r²SCAN+D3(BJ) gives SnBr4 (space group P-43m) a lowest optical phonon frequency at Γ (imaginary shown as negative) of 51.12 cm⁻¹.